{"formula": "trigonal Al2MgSi4C6", "sg": "P-3m1", "xc": "r2SCAN", "net magnetization [μB/atom]": 0.0}